{"compound": "Ta3Ru4Al", "space_group": "R-3m, rhombohedral", "system": "(11-20) slab, 4.4 Å thick film", "method": "r²SCAN", "mean nearest-neighbour (NN) spacing [Å]": 2.536, "separation of the film's two opposite outermost atomic planes [Å]": 2.269, "separation of the closest pair of atoms [Å]": 2.474}
{"compound": "ordered GaP0.4Sb0.6", "space_group": "Imm2, orthorhombic", "system": "(100) slab, 6.2 Å thick film", "method": "HSE06", "mean nearest-neighbour (NN) spacing [Å]": 2.446, "separation of the film's two opposite outermost atomic planes [Å]": 4.822, "separation of the closest pair of atoms [Å]": 2.329}
{"compound": "TbZrSb", "space_group": "I4/mmm, tetragonal", "method": "r²SCAN", "net spin moment [μB per atom]": 2.23}
{"compound": "Zn7S5Se2", "space_group": "Imm2", "system": "neutral Se vacancy, 28-atom cell, from the pure elements", "method": "r2SCAN+D3(BJ)-ATM", "formation energy [eV]": 4.01}
{"compound": "Te2O3F2", "space_group": "P-1, triclinic", "method": "r2SCAN+rVV10", "V/N [Å3/atom]": 14.2}
{"compound": "FrPbSb", "space_group": "C2/m, monoclinic", "system": "(110) slab, 8.6 Å thick film", "method": "HSE06", "electron affinity [eV]": 2.90}
{"compound": "Ta4Ru5Zn", "space_group": "P4/mmm", "system": "(110) surface, 6.7 Å film", "method": "PET-OMat-S (machine-learned potential)", "E_surf [J/m²]": 2.16}
{"compound": "Li2CuAs", "space_group": "P-3m1, trigonal", "system": "substitutional Na on the Li site, 1 of 36 replaced", "method": "r²SCAN", "a-axis lattice constant [Å]": 4.162, "c-axis length [Å]": 7.976, "mean dopant-site bond length (CN = 11) [Å]": 2.828, "change in average atomic volume [%]": 1.000}